Computed values

According to r2SCAN+U, NiV2O6 [C2/m] has a bulk modulus B_0 of 64 GPa.
At the r2SCAN level, AlNi3Hf3GeAs [C222_1] shows a bulk modulus B_0 of 150 GPa.
At the r2SCAN+rVV10 level, K4Hf2O2F10 [Pnnm] shows a bulk modulus B_0 of 48 GPa.
At the r2SCAN level, Li2MgHfNb2W3O18 [P1] shows a bulk modulus B_0 of 105 GPa.
At the r2SCAN+rVV10 level, CuYSi2 [Cmcm] shows a bulk modulus B_0 of 116 GPa.
According to r2SCAN, SnCs2F6 [P-3m1] has a bulk modulus B_0 of 25 GPa.
At the r2SCAN+U level, Be2CuO2F [R-3m] shows a bulk modulus B_0 of 170 GPa.
According to r2SCAN, CuMn2ReSi5 [Imm2] has a bulk modulus B_0 of 228 GPa.
According to r2SCAN, Hf2BiLaO7 [P3_121] has a bulk modulus B_0 of 121 GPa.
At the PBEsol level, GaRbSi7Te12 [P1] shows a bulk modulus B_0 of 6 GPa.
According to r2SCAN+U, CrFeBi2O6 [Pc] has a bulk modulus B_0 of 117 GPa.
At the r2SCAN level, Al2Zn2La [I4/mmm] shows a bulk modulus B_0 of 81 GPa.
According to r2SCAN, NiV4B4 [C2/m] has a bulk modulus B_0 of 282 GPa.
At the r2SCAN level, Ta3ReC2 [P4mm] shows a bulk modulus B_0 of 296 GPa.
At the r2SCAN+rVV10 level, MgSi4C4 [P-3m1] shows a bulk modulus B_0 of 191 GPa.
At the r2SCAN+rVV10 level, TiNb2 [P21/m] shows a bulk modulus B_0 of 154 GPa.